{"compound": "Mg interstitial in a-W2C", "system": "seeded in the largest open-volume sites and relaxed, site-averaged", "method": "RPBE on r²SCAN geometries", "remark": "the same calculation in r2SCAN missed its lab check; a learned potential made the glass; an estimate, as the glass settled further at some sites; single hops understate the barrier to diffusion", "solution energy at the transition state of the lowest-barrier hop (bulk Mg reference) [eV]": 3.81}
{"compound": "V interstitial in a-Ta50N32O18", "system": "seeded in the largest open-volume sites and relaxed, site-averaged", "method": "RPBE on r²SCAN geometries", "remark": "the same calculation in r2SCAN missed its lab check; a learned potential made the glass; an estimate, as the glass settled further at some sites; other atoms move most in some hops; some hops don't start from their lowest state; single hops understate the barrier to diffusion", "solution energy at the transition state of the lowest-barrier hop (bulk V reference) [eV]": 1.35}
{"compound": "Ge interstitial in a-TaC", "system": "seeded in the largest open-volume sites and relaxed, site-averaged", "method": "PBEsol on r²SCAN geometries", "remark": "the same calculation in r2SCAN missed its lab check; a learned potential made the glass; an estimate, as the glass settled further at some sites; the glass settled further at some sites; some hops don't start from their lowest state; single hops understate the barrier to diffusion", "solution energy at the transition state of the lowest-barrier hop (bulk Ge reference) [eV]": 1.96}
{"compound": "Ag interstitial in a-TaN", "system": "seeded in the largest open-volume sites and relaxed, site-averaged", "method": "r2SCAN", "remark": "this method missed its lab check; a learned potential made the glass; the glass settled further at some sites; an estimate, as the glass settled further at some sites; single hops understate the barrier to diffusion", "solution energy at the transition state of the lowest-barrier hop (bulk Ag reference) [eV]": 4.67}